Calculated properties

monoclinic Ge₂Sb₂Se₅ (space group Cm), uniaxially strained by +0.5% along [100]; SOGGA; volume per atom: 24.6 Å3/atom